Simulation summary

compound	theory	remark	result
cubic AlP(110)/cubic BaO(100) junction, coincidence cell 2	r²SCAN+rVV10	-	work of separation 0.853 J m-2; shortest nearest-neighbor distance across the interface 1.75 angstrom; interfacial dipole energy 2.68 eV
BeAl2O4(100) (olivine structure) covered by Nb(110)	r²SCAN+rVV10	this method failed a lab check: a work of adhesion's change between two substrates	work of separation 1.99 J m-2; work of adhesion Wad (at most 2γ_metal) 1.99 J m-2; wetting angle 101 deg
P21 HfZrO4(001) [ferroelectric hafnia (100)] on P21/c TaON(100)	r²SCAN+rVV10	-	work of separation 3.22 J m-2; shortest nearest-neighbor distance across the interface 2.03 angstrom; interfacial dipole energy -0.515 eV
trigonal Er2O2Se(0001)/tetragonal CuGaSe2(101)	r²SCAN+rVV10 with HSE06 band edges	4f levels left out	valence-band edge of the film above that of the substrate -0.310 eV; conduction-band edge of the film above that of the substrate 1.30 eV
Cd2SeTe(110) contacted by HfSi2	r²SCAN with HSE06 band edges	this method failed a lab check: a barrier's change between two contacts on one III–V crystal; this method failed a lab check: a barrier's change between two nitrides or other such compounds on Si or Ge	n-type barrier height -0.0807 eV; p-type barrier height 1.18 eV
BeTa on a HfO2 substrate	r²SCAN	a learned potential made the glass	work function of the separated electrode 4.05 eV; unrelaxed work of separation 3.29 J m-2
cubic Cu2O(110)/tetragonal AgAlSe2(101)	r²SCAN+rVV10 with HSE06 band edges	-	valence-band edge of the film above that of the substrate 0.946 eV; conduction-band edge of the film above that of the substrate 0.586 eV
cubic GeTe(100)/trigonal CdAs2O6(10-12)	r²SCAN+rVV10 with HSE06 band edges	-	valence-band edge of the film above that of the substrate 4.12 eV; conduction-band edge of the film above that of the substrate 0.176 eV
cubic ZrC(100)/tetragonal Cu2WS4(001) interface	r²SCAN+rVV10 with HSE06 band edges	this method failed a lab check: a barrier's change between two metals on one substrate	n-type barrier height 0.517 eV; p-type barrier height 1.78 eV
rhombohedral PdCoO2(01-12)/cubic CdTe(100) interface	r²SCAN+rVV10 with HSE06 band edges	this method failed a lab check: a barrier's change between two metals on one substrate	n-type barrier height 0.523 eV; p-type barrier height 0.768 eV
rhombohedral SrCN2(11-20)/monoclinic Ga2O3(100), coincidence cell 2	r²SCAN+rVV10 with HSE06 band edges	-	valence-band edge of the film above that of the substrate 1.98 eV; conduction-band edge of the film above that of the substrate 2.22 eV
Fm-3m Cu(100) on Pcca BiGaO3(100)	r²SCAN+rVV10	this method failed a lab check: work of separation	work of separation 1.19 J m-2
tetragonal TiAlN2(001) [rock salt (100)]/rhombohedral InSe(0001) interface	r²SCAN+rVV10 with HSE06 band edges	this method failed a lab check: a barrier's change between two metals on one substrate	n-type barrier height 0.153 eV; p-type barrier height 0.971 eV
cubic AlSb(110)/tetragonal SnO2(110)	r²SCAN+rVV10 with HSE06 band edges	-	valence-band edge of the film above that of the substrate 2.42 eV; conduction-band edge of the film above that of the substrate 1.12 eV
Pmn21 Ag3PS4(010) on Fm-3m BaF2(111)	r²SCAN+rVV10 with HSE06 band edges	-	valence-band edge of the film above that of the substrate 3.31 eV; conduction-band edge of the film above that of the substrate -3.23 eV
cubic LiH(100)/tetragonal CaHCl(001) junction	r²SCAN+rVV10	-	work of separation 0.185 J m-2; shortest nearest-neighbor distance across the interface 2.86 angstrom; interfacial dipole energy 0.0864 eV